crystal	space group	system	functional	result
VP	I41md	(100) surface, 14.1 Å film	DFT-PBEsol	work function 4.7 eV
Ni<sub>5</sub>Sn (100)	No. 65	5.5 Å slab	BEEF-vdW	net moment 0.2 μB per atom
Al<sub>10</sub>MgO<sub>16</sub>	No. 160	-	DFT-HSE06	computed widest gap near the Fermi level 6.585 eV; computed gap between filled and empty levels 6.585 eV
Sc3Au2Cu	P4/mmm	(110) surface, 9.4 Å film	BLYP	work function 2.7 eV
Pt (10-10)	No. 194	9.5 Å slab	DFT-PBEsol	density of states within about 0.4 eV of the Fermi level 1.190 states/eV per atom
WPd12	Im-3	(001) surface, 7.3 Å film	DFT-r2SCAN	work function 4.9 eV
PtRh (10-11)	No. 166	4.7 Å slab	DFT-r2SCAN	mean distance to the nearest neighbour 2.575 Å; distance between the film's outermost nuclei 3.372 Å; shortest distance between two atoms 2.559 Å
A15 Nb<sub>3</sub>Pt	-	Pb atom occupying a Nb lattice site, 4.17% Pb-doped	DFT-r2SCAN	lattice constant a 5.189 Å; mean distance from the doped site to its 14 nearest neighbours 3.063 Å; change in volume per atom 1.032 %
In<sub>5</sub>NP<sub>4</sub>	No. 82	Si atom occupying a P lattice site, substituted fraction x = 1/16	DFT-HSE06	computed widest gap near the Fermi level 0.674 eV; computed gap between filled and empty levels 0.000 eV
MgAg2Cu	I4/mmm	(100) surface, 10.0 Å film	DFT-PBEsol	work function 4.1 eV
Ag2GeS3	Imm2	(100) surface, 5.7 Å film	PET-OMAD-S (machine-learned potential)	surface energy 0.3 J/m²
ThMn12-type Be<sub>12</sub>Ti	-	Sc atom occupying a Ti lattice site, substituted fraction x = 1/4	DFT-r2SCAN	density of states within about 0.4 eV of the Fermi level 0.185 states/eV per atom